DFT-r2SCAN gives hexagonal Cu2Mg (space group P63/mmc, No. 194) a hyperbolic window width ΔE of 0.00 eV, a CIE 1976 a,b chroma of 7, a lightness L* of 90, an a* (+ red, − green) of 0.00, a yellowness (b*) of 7 and a lowest plasma energy Ep over electric-field directions of 6.46 eV.